Simulation summary

α-cristobalite SiO2(101) with a single-silanol density of 4.9 nm⁻², band of the Si-O stretch of O bonded to Si and Zr (mixed with the Zr-O stretch of O bonded to Si and Zr; one mode per cell) at the reacting site after the step Zr-O-H* + HfCl4 → Zr-O-HfCl3* + HCl (earlier: ZrCl4 binds at O-H and loses Cl as HCl, then H2O replaces the grafted group's Cl with OH, releasing HCl (three times)), cell area 1.6 nm² by GGA-PBEsol (remark: the product may have lower forms) → mean bond length ⟨r⟩ of the stretching bonds 1.628 Å